{"compound": "Co at the (10-12)[1-210] symmetric tilt grain boundary of hcp Ru", "system": "one Ru atom replaced by solute per 0.69 nm² of GB, 3.4 Å from the boundary plane", "method": "DFT (r2SCAN)", "remark": "this method missed its lab check", "impurity segregation energy with respect to the substitutional position in bulk Ru (negative = attractive) [eV]": -0.07}